First-principles data

crystal	symmetry	theory	remark	total magnetic moment per atom [Bohr magnetons per atom]
InBiO₃	R3̄, No. 148	vdW-DF3-opt2	-	0.00
Al₆TiSc₂	I4₁/amd, No. 141	r2SCAN	the magnetic order is undecided	0.00
K2Zn5Te6	P-4m2	r2SCAN+rVV10	-	0.00
chalcopyrite BeCN₂	I4̄2d, No. 122	r2SCAN+rVV10	-	0.00
Rh₂Er₅B₈	Immm, No. 71	r2SCAN	4f moments left out	0.00
GaTa₂N	P6₃/mmc, No. 194	r2SCAN	-	0.00
PtZn₈Cd₁₅Mg₈O₃₂	C2/m, No. 12	r2SCANh	-	0.00
spinel Al₂CdO₄	Fd3̄m, No. 227	r2SCAN+rVV10	-	0.00
Ca₃GeSe₃S	P2₁, No. 4	r2SCAN+rVV10	-	0.00
LiSi₄Te	P3̄m1, No. 164	r2SCAN+rVV10	-	0.00
Al₂₄Pt₉Y₄	P1̄, No. 2	r2SCAN	-	0.00
Sr₃BN₃	P4/mmm, No. 123	r2SCAN+rVV10	-	0.00
Bi₇Lu₄PbTe₁₈	P3̄m1, No. 164	r2SCAN+rVV10	-	0.00
Ta₁₅C₁₄	Immm, No. 71	r2SCAN	-	0.00
Zr3Ti3Mo4Te3Se7S10	P3	r2SCAN	-	0.00
Ca₂SeS	P4̄m2, No. 115	r2SCAN+rVV10	-	0.00